Simulation summary

formula & space group & system & theory & remark & calculated band gap of the slab (with its surface states) [eV] \\
\hline
SrO(111) & Fm-3m & 17.9 Å thick slab, stepped cut, 7.30 × 7.30 Å surface cell, γ = 60° & r²SCAN & may depend on the slab's thickness; on a k-mesh that may miss the band edges & 2.28 \\